CuAgNb2O6 (P21) by r²SCAN => formation energy -2.12 eV per atom
monoclinic ordered Mg₀.₂₅Zn₀.₇₅Se₀.₂₅Te₀.₇₅ (Cm, No. 8) by LDA => hole mass (harmonic mean over directions) 0.224 m_e
tetragonal LaRuCoB₂ (I4̄m2, No. 119) by r²SCAN => volume 14.6 Å³ per atom
(101̄0)-oriented rhombohedral CaAg₄ZnGa₂ surface (R3̄m, No. 166), d_slab = 6.4 Å by r²SCAN (remark: doubtful) => density of states within about 0.2 eV of the Fermi level 0.368 states/eV per atom
TiPtCuAl (F-43m), (110) surface, 4.3 Å film by GGA-PBEsol => surface energy 1.87 J/m²
RhCu₅, (010)-oriented film, t ≈ 7 Å, outermost Cu atoms replaced with Pt by GGA-PBEsol => mean distance to the nearest neighbour 2.514 Å, height between the outermost atoms 6.255 Å, distance from a replaced site to the nearest atom of the rest of the film 2.541 Å
rhombohedral BaO₂F (R3m, No. 160), neutral F vacancy, calculated in a cell of 32 atoms by HSEsol (remark: doubtful: the cells may be in different spin or electronic states, so their differences needn't come from the stated change) => density of states within about 0.4 eV of the Fermi level 0.402 states/eV per atom
HfNb2CN2 (I4mm), (100) surface, 9.4 Å film by GGA-PBEsol => surface energy 2.97 J/m²